First-principles data

1. NiClI (R3m), at 4 GPa: B3LYP net magnetic moment μ 0.67 μB/atom
2. Ni1 Sb1 Sn1 Y1 (#122): PBE net magnetic moment μ 0.00 μB/atom
3. Cr1 O4 Tl5 (#59): r²SCAN net magnetic moment μ 0.00 μB/atom
4. In1 Ni2 O6 Sb1 (#146), -2% isotropic strain within the (0001) plane: PW91+U net magnetic moment μ 0.00 μB/atom